First-principles data

We ran r²SCAN+rVV10 on triclinic Sc(OH)I2·5H2O [#2] and found that its Pugh's ductility index (B/G) is 2.61, its v_l is 3.15 km s⁻¹, its speed of sound (transverse waves) is 1.59 km s⁻¹, its mean sound velocity v_m is 1.78 km s⁻¹, its Θ_D is 226 K and its lower limit of lattice thermal conductivity is 0.64 W m-1 K-1.
When hexagonal YScPd4Ga2 [#187] is calculated with r2SCAN (remark: metallic, and in good metals electrons carry most of the heat), the Pugh's ductility index (B/G) is 3.36, the v_l is 4.60 km s⁻¹, the speed of sound (transverse waves) is 2.12 km s⁻¹, the mean sound velocity v_m is 2.39 km s⁻¹, the Θ_D is 273 K and the lower limit of lattice thermal conductivity is 0.72 W m-1 K-1.
When tetragonal TaCrIr2 [#123] is calculated with r2SCAN (remark: metallic, and in good metals electrons carry most of the heat), the Pugh's ductility index (B/G) is 1.88, the v_l is 5.19 km s⁻¹, the speed of sound (transverse waves) is 2.90 km s⁻¹, the mean sound velocity v_m is 3.22 km s⁻¹, the Θ_D is 391 K and the lower limit of lattice thermal conductivity is 1.0 W m-1 K-1.
We ran r²SCAN+rVV10 on Sr2CaLaTe4 [P2/m] (remark: metallic, and in good metals electrons carry most of the heat) and found that its Pugh's ductility index (B/G) is 1.70, its v_l is 3.87 km s⁻¹, its speed of sound (transverse waves) is 2.22 km s⁻¹, its mean sound velocity v_m is 2.47 km s⁻¹, its Θ_D is 225 K and its lower limit of lattice thermal conductivity is 0.43 W m-1 K-1.
When orthorhombic Y3PdN [#63] is calculated with r2SCAN (remark: metallic, and in good metals electrons carry most of the heat), the Pugh's ductility index (B/G) is 4.26, the v_l is 4.46 km s⁻¹, the speed of sound (transverse waves) is 1.88 km s⁻¹, the mean sound velocity v_m is 2.13 km s⁻¹, the Θ_D is 230 K and the lower limit of lattice thermal conductivity is 0.60 W m-1 K-1.
When tetragonal SrCu6As2 [#123] is calculated with r2SCAN (remark: metallic, and in good metals electrons carry most of the heat), the Pugh's ductility index (B/G) is 2.76, the v_l is 4.06 km s⁻¹, the speed of sound (transverse waves) is 2.01 km s⁻¹, the mean sound velocity v_m is 2.25 km s⁻¹, the Θ_D is 266 K and the lower limit of lattice thermal conductivity is 0.71 W m-1 K-1.
When tetragonal Pt2Cu3Au [#123] is calculated with r2SCAN (remark: metallic, and in good metals electrons carry most of the heat), the Pugh's ductility index (B/G) is 3.33, the v_l is 4.17 km s⁻¹, the speed of sound (transverse waves) is 1.93 km s⁻¹, the mean sound velocity v_m is 2.17 km s⁻¹, the Θ_D is 270 K and the lower limit of lattice thermal conductivity is 0.78 W m-1 K-1.
We ran r2SCAN on monoclinic Hf2FeGe [#11] (remark: metallic, and in good metals electrons carry most of the heat) and found that its Pugh's ductility index (B/G) is 2.19, its v_l is 4.39 km s⁻¹, its speed of sound (transverse waves) is 2.34 km s⁻¹, its mean sound velocity v_m is 2.61 km s⁻¹, its Θ_D is 300 K and its lower limit of lattice thermal conductivity is 0.75 W m-1 K-1.
When AuSnF [C2] is calculated with r2SCAN (remark: metallic, and in good metals electrons carry most of the heat), the Pugh's ductility index (B/G) is 3.08, the v_l is 2.97 km s⁻¹, the speed of sound (transverse waves) is 1.41 km s⁻¹, the mean sound velocity v_m is 1.59 km s⁻¹, the Θ_D is 176 K and the lower limit of lattice thermal conductivity is 0.44 W m-1 K-1.
When orthorhombic La2MnScS5 [#36] is calculated with r2SCAN (remark: metallic, and in good metals electrons carry most of the heat), the Pugh's ductility index (B/G) is 2.05, the v_l is 5.18 km s⁻¹, the speed of sound (transverse waves) is 2.82 km s⁻¹, the mean sound velocity v_m is 3.15 km s⁻¹, the Θ_D is 336 K and the lower limit of lattice thermal conductivity is 0.77 W m-1 K-1.
We ran r2SCAN on orthorhombic Y6InAl2 [#71] (remark: metallic, and in good metals electrons carry most of the heat) and found that its Pugh's ductility index (B/G) is 1.53, its v_l is 4.71 km s⁻¹, its speed of sound (transverse waves) is 2.79 km s⁻¹, its mean sound velocity v_m is 3.09 km s⁻¹, its Θ_D is 301 K and its lower limit of lattice thermal conductivity is 0.61 W m-1 K-1.
When orthorhombic SrMg2WN4 [#31] is calculated with r2SCAN, the Pugh's ductility index (B/G) is 2.33, the v_l is 5.59 km s⁻¹, the speed of sound (transverse waves) is 2.92 km s⁻¹, the mean sound velocity v_m is 3.27 km s⁻¹, the Θ_D is 397 K and the lower limit of lattice thermal conductivity is 1.1 W m-1 K-1.
We ran r²SCAN+rVV10 on hexagonal BaAuBi [#194] and found that its Pugh's ductility index (B/G) is 1.80, its v_l is 2.95 km s⁻¹, its speed of sound (transverse waves) is 1.67 km s⁻¹, its mean sound velocity v_m is 1.86 km s⁻¹, its Θ_D is 174 K and its lower limit of lattice thermal conductivity is 0.35 W m-1 K-1.
When tetragonal ZrCr2 [#141] is calculated with r2SCAN (remark: metallic, and in good metals electrons carry most of the heat), the Pugh's ductility index (B/G) is 1.67, the v_l is 4.78 km s⁻¹, the speed of sound (transverse waves) is 2.76 km s⁻¹, the mean sound velocity v_m is 3.07 km s⁻¹, the Θ_D is 357 K and the lower limit of lattice thermal conductivity is 0.88 W m-1 K-1.
We ran r2SCAN on monoclinic NaTi5Se8 [#12] and found that its Pugh's ductility index (B/G) is 1.71, its v_l is 4.27 km s⁻¹, its speed of sound (transverse waves) is 2.45 km s⁻¹, its mean sound velocity v_m is 2.72 km s⁻¹, its Θ_D is 291 K and its lower limit of lattice thermal conductivity is 0.66 W m-1 K-1.
When monoclinic CuGaZrTe3 [#11] is calculated with r²SCAN+rVV10, the Pugh's ductility index (B/G) is 1.81, the v_l is 3.14 km s⁻¹, the speed of sound (transverse waves) is 1.77 km s⁻¹, the mean sound velocity v_m is 1.97 km s⁻¹, the Θ_D is 196 K and the lower limit of lattice thermal conductivity is 0.42 W m-1 K-1.